Computed values

| Crystal | Symmetry | Functional | Result |
|---|---|---|---|
| tungsten nickel nitride (W3Ni2N) | P4132, No. 213 | r2SCAN | N_5d(EF) of W in states/(eV·W atom) 0.35; N_3d(EF) of Ni in states/(eV·Ni atom) 0.48; N_2p(EF) of N in states/(eV·N atom) 0.077 |
| Sc5Sn2Sb | I4/mcm | r2SCAN | N_3d(EF) of Sc in states/(eV·Sc atom) 1.07; N_5s(EF) of Sn in states/(eV·Sn atom) 0.008; N_5p(EF) of Sn in states/(eV·Sn atom) 0.21; N_5s(EF) of Sb in states/(eV·Sb atom) 0.005; N_5p(EF) of Sb in states/(eV·Sb atom) 0.049 |
| Rh-Ir-Pt compound RhIr2Pt | Pmm2, No. 25 | r2SCAN | N_4d(EF) of Rh in states/(eV·Rh atom) 1.12; N_5d(EF) of Ir in states/(eV·Ir atom) 0.95; N_5d(EF) of Pt in states/(eV·Pt atom) 0.76 |
| Sc-Ni-Al compound ScNi5Al4 | P4/mmm, No. 123 | r2SCAN | N_3d(EF) of Sc in states/(eV·Sc atom) 0.63; N_3d(EF) of Ni in states/(eV·Ni atom) 0.55; N_3p(EF) of Al in states/(eV·Al atom) 0.26 |
| CoRh6Pt | P4/mmm | r2SCAN | N_3d(EF) of Co in states/(eV·Co atom) 0.63; N_4d(EF) of Rh in states/(eV·Rh atom) 1.08; N_5d(EF) of Pt in states/(eV·Pt atom) 0.88 |
| Ag-Zn compound Ag2Zn3 | Immm, No. 71 | r2SCAN | N_4d(EF) of Ag in states/(eV·Ag atom) 0.036; N_3d(EF) of Zn in states/(eV·Zn atom) 0.007 |
| K2Pd3Ag | R-3m | r2SCAN | N_4d(EF) of Pd in states/(eV·Pd atom) 0.41; N_4d(EF) of Ag in states/(eV·Ag atom) 0.039 |
| Ni-Pt-Au compound NiPt2Au | P4mm, No. 99 | r2SCAN | N_3d(EF) of Ni in states/(eV·Ni atom) 1.18; N_5d(EF) of Pt in states/(eV·Pt atom) 0.68; N_5d(EF) of Au in states/(eV·Au atom) 0.13 |
| Gd2CI | P63/mmc, No. 194 | r2SCAN | N_5d(EF) of Gd in states/(eV·Gd atom) 0.46; N_4f(EF) of Gd in states/(eV·Gd atom) 0.012; N_2p(EF) of C in states/(eV·C atom) 0.026; N_5p(EF) of I in states/(eV·I atom) 0.012 |
| manganese palladium germanide (Mn5Pd6Ge) | C2/m, No. 12 | r2SCAN | N_3d(EF) of Mn in states/(eV·Mn atom) 0.24; N_4d(EF) of Pd in states/(eV·Pd atom) 0.14; N_4s(EF) of Ge in states/(eV·Ge atom) 0.045; N_4p(EF) of Ge in states/(eV·Ge atom) 0.56 |
| Zr-Ta compound ZrTa5 | Cmmm, No. 65 | r2SCAN | N_4d(EF) of Zr in states/(eV·Zr atom) 1.21; N_5d(EF) of Ta in states/(eV·Ta atom) 1.18 |
| La2MnRh3Sn4 | P-4m2 | r2SCAN | N_5d(EF) of La in states/(eV·La atom) 0.70; N_4f(EF) of La in states/(eV·La atom) 0.087; N_3d(EF) of Mn in states/(eV·Mn atom) 0.41; N_4d(EF) of Rh in states/(eV·Rh atom) 0.58; N_5s(EF) of Sn in states/(eV·Sn atom) 0.029; N_5p(EF) of Sn in states/(eV·Sn atom) 0.43 |
| Y-Fe-Ag compound Y3FeAg | P21/m, No. 11 | r2SCAN | N_4d(EF) of Y in states/(eV·Y atom) 0.71; N_3d(EF) of Fe in states/(eV·Fe atom) 0.46; N_4d(EF) of Ag in states/(eV·Ag atom) 0.033 |
| Mg-Pd-Au compound MgPd2Au2 | C2/m, No. 12 | r2SCAN | N_4d(EF) of Pd in states/(eV·Pd atom) 0.27; N_5d(EF) of Au in states/(eV·Au atom) 0.080 |
| Ce2ZrTiN5 | Cmc21 | r2SCAN | N_5d(EF) of Ce in states/(eV·Ce atom) 0.10; N_4f(EF) of Ce in states/(eV·Ce atom) 2.02; N_4d(EF) of Zr in states/(eV·Zr atom) 0.11; N_3d(EF) of Ti in states/(eV·Ti atom) 0.029; N_2p(EF) of N in states/(eV·N atom) 0.018 |
| Sc2Pd2Ga3 | C2/m | r2SCAN | N_3d(EF) of Sc in states/(eV·Sc atom) 0.99; N_4d(EF) of Pd in states/(eV·Pd atom) 0.21; N_4s(EF) of Ga in states/(eV·Ga atom) 0.038; N_4p(EF) of Ga in states/(eV·Ga atom) 0.39 |
| Eu-123 (Cu3EuBa2O7) | - | r2SCAN | N_5d(EF) of Ba in states/(eV·Ba atom) 0.014; N_5d(EF) of Eu in states/(eV·Eu atom) 0.010; N_4f(EF) of Eu in states/(eV·Eu atom) 0.18; N_3d(EF) of Cu in states/(eV·Cu atom) 0.32; N_2p(EF) of O in states/(eV·O atom) 0.22 |
| GdCuAs2 | P4/nmm | r2SCAN | N_5d(EF) of Gd in states/(eV·Gd atom) 0.14; N_4f(EF) of Gd in states/(eV·Gd atom) 0.034; N_3d(EF) of Cu in states/(eV·Cu atom) 0.11; N_4s(EF) of As in states/(eV·As atom) 0.022; N_4p(EF) of As in states/(eV·As atom) 0.26 |
| La-Mg-Pd compound LaMg11Pd | C2/m, No. 12 | r2SCAN | N_5d(EF) of La in states/(eV·La atom) 1.58; N_4f(EF) of La in states/(eV·La atom) 0.092; N_4d(EF) of Pd in states/(eV·Pd atom) 0.14 |
| Hf-Ru compound Hf3Ru | Immm, No. 71 | r2SCAN | N_5d(EF) of Hf in states/(eV·Hf atom) 0.87; N_4d(EF) of Ru in states/(eV·Ru atom) 0.27 |
| tetragonal GeP | I4mm | r2SCAN | N_4s(EF) of Ge in states/(eV·Ge atom) 0.081; N_4p(EF) of Ge in states/(eV·Ge atom) 0.14; N_3p(EF) of P in states/(eV·P atom) 0.13 |
| Ca-Ag-Au-Al compound CaAgAuAl2 | Imm2, No. 44 | r2SCAN | N_3d(EF) of Ca in states/(eV·Ca atom) 0.46; N_4d(EF) of Ag in states/(eV·Ag atom) 0.070; N_5d(EF) of Au in states/(eV·Au atom) 0.084; N_3p(EF) of Al in states/(eV·Al atom) 0.53 |
| gold indium gallium germanide (AuIn3Ga3Ge2) | P-62m, No. 189 | r2SCAN | N_5d(EF) of Au in states/(eV·Au atom) 0.080; N_5s(EF) of In in states/(eV·In atom) 0.13; N_5p(EF) of In in states/(eV·In atom) 0.18; N_4s(EF) of Ga in states/(eV·Ga atom) 0.13; N_4p(EF) of Ga in states/(eV·Ga atom) 0.22; N_4s(EF) of Ge in states/(eV·Ge atom) 0.066 |
| ScMgCu4 | F-43m | r2SCAN | N_3d(EF) of Sc in states/(eV·Sc atom) 0.83; N_3d(EF) of Cu in states/(eV·Cu atom) 0.10 |